Simulation summary

r2SCAN gives an In atom (neighbours O at 2.07, 2.09, 2.09 and 2.10 Å; nearest metal Ga at 3.17 Å; 2.27 Å from the defect) at an O vacancy (charge +1; the missing O was bonded to 2 In and 1 Ga; nearest metals Ga at 2.0 Å, In at 2.3 Å, In at 2.6 Å, Zn at 2.8 Å and In at 3.1 Å) in amorphous InGaZnO4 (cooled at 270 K/ps) (remark: a learned potential made the glass; this form is never the stable one in HSE06) a s-projected atomic spin population (PAW sphere) of 0.032 electrons, a l = 1 projected spin population in the atom's PAW augmentation sphere of 0.034 electrons and a d-projected spin population within the atomic PAW sphere of 0.008 electrons.